Calculated properties

With r²SCAN+rVV10, we obtain for non-polar orthorhombic (Pbcn) HfO2 with Lu on 6.25% of the cation sites and Nb on 6.25% of the cation sites (stress-free, one quasi-random Hf28Lu2Nb2O64 cell) a V/N_cation of 36.51 Å^3.
Calculations on GaN (wurtzite), Si content 6.25% of cation sites, compensating cation vacancies 2.08% of cation sites (zero stress, one Ga44Si3N48 SQS supercell, coherent switching path through the planar layered-hexagonal structure) with r²SCAN+rVV10 yield a V/N_cation at the transition state of 21.90 Å^3, a transition-state c/a ratio of 1.438 and a computed energy gap (at the transition state) of 1.8 eV.
With r²SCAN+rVV10, we obtain for polar orthorhombic (Pca21) HfO2 with Sc on 12.5% of the cation sites and Ta on 12.5% of the cation sites (stress-free, one quasi-random Hf24Sc4Ta4O64 cell) a V/N_cation of 32.71 Å^3 and a mean anion polar displacement (fluorite reference) of 0.285 angstrom.
With r²SCAN+rVV10, we obtain for wz-Ga0.75Sc0.25N with a cation-site Gd concentration of 12.5% (zero stress, one Ga30Sc12Gd6N48 SQS supercell, coherent switching path through the planar layered-hexagonal structure) (remark: 4f levels left out) a V/N_cation at the transition state of 24.78 Å^3, a transition-state c/a ratio of 1.331 and a computed energy gap (at the transition state) of 1.7 eV.
Calculations on wurtzite GaN with Y on 8.33% of the cation sites ((0001) film at -3% biaxial strain, one quasi-random Ga44Y4N48 cell, lowest unconstrained path found for polarization reversal in 48 formula units) with r²SCAN+rVV10 yield a V/N_cation at the transition state of 23.19 Å^3, a transition-state c/a ratio of 1.739 and a computed energy gap (at the transition state) of 2.4 eV.
With r²SCAN+rVV10, we obtain for Ca-doped zinc-blende ZnO (4.17% of cations replaced) (no applied stress, one SQS realization with cell contents Zn46Ca2O48) a V/N_cation of 23.75 Å^3.
With r²SCAN+rVV10, we obtain for polar orthorhombic (Pca21) HfO2 with Gd on 6.25% of the cation sites, Ti on 3.12% of the cation sites and compensating vacancies on 1.56% of the O sites (stress-free, one quasi-random Hf29Gd2TiO63 cell, lowest unconstrained path found for polarization reversal in 32 formula units) (remark: 4f levels left out) a V/N_cation at the transition state of 33.39 Å^3 and a computed energy gap (at the transition state) of 3.6 eV.
With r²SCAN+rVV10, we obtain for layered hexagonal Al0.67Sc0.33N (layers constrained to be planar) doped with 18.8% Be on the cation sublattice and charge-compensated by 6.25% vacancies on the N sublattice (no applied stress, one SQS realization with cell contents Al23Sc16Be9N45) a V/N_cation of 21.38 Å^3 and an axial ratio of 1.250.
With r²SCAN+rVV10, we obtain for wurtzite GaN with Zn on 16.7% of the cation sites and Zr on 16.7% of the cation sites (stress-free, one quasi-random Ga32Zn8Zr8N48 cell, lowest unconstrained path found for polarization reversal in 48 formula units) a V/N_cation at the transition state of 24.60 Å^3, a transition-state c/a ratio of 1.611 and a computed energy gap (at the transition state) of 1.8 eV.
Calculations on tetragonal (P42/nmc) ZrO2 with Y on 6.25% of the cation sites, compensating vacancies on 1.56% of the O sites and uncompensated vacancies on 3.12% of the O sites (stress-free, one quasi-random Zr30Y2O61 cell) with r²SCAN+rVV10 yield a V/N_cation of 33.57 Å^3.
Calculations on scandium-doped wurtzite GaN (50% of cation sites) with dopants filling consecutive basal planes in turn (σ = 0, Ga24Sc24N48 cell, lowest unconstrained +P → −P path found for 48 f.u.) with r²SCAN+rVV10 yield a V/N_cation at the transition state of 26.12 Å^3, a transition-state c/a ratio of 1.610 and a computed energy gap (at the transition state) of 2.5 eV.
With r²SCAN+rVV10, we obtain for wurtzite Al0.67Sc0.33N co-doped with Be on 8.33% of cation sites and O on 8.33% of anion sites (stress-free, single Al28Sc16Be4N44O4 special quasirandom structure, lowest-barrier path found without constraints for polarization reversal in 48 formula units) a V/N_cation at the transition state of 22.71 Å^3, a transition-state c/a ratio of 1.500 and a computed energy gap (at the transition state) of 3.2 eV.
With r²SCAN+rVV10, we obtain for layered hexagonal (held flat) Zn0.67Mg0.33O with uncompensated vacancies on 6.25% of the O sites (no applied stress, one SQS realization with cell contents Zn32Mg16O45) a V/N_cation of 21.80 Å^3 and an axial ratio of 1.280.
Calculations on wz-Al0.75Sc0.25N with a cation-site Y concentration of 16.7% ((0001)-oriented film at +2% biaxial strain, single Al28Sc12Y8N48 special quasirandom structure, lowest unconstrained polarization-switching path found for 48 formula units) with r²SCAN+rVV10 yield a V/N_cation at the transition state of 24.89 Å^3, a transition-state c/a ratio of 1.439 and a computed energy gap (at the transition state) of 2.8 eV.
Calculations on rock salt GaN with Er on 50% of the cation sites (stress-free, one quasi-random Ga24Er24N48 cell) with r²SCAN+rVV10 yield a V/N_cation of 24.78 Å^3.
With r²SCAN+rVV10, we obtain for zinc blende GaN with Nd on 16.7% of the cation sites (stress-free, one quasi-random Ga40Nd8N48 cell) a V/N_cation of 25.03 Å^3.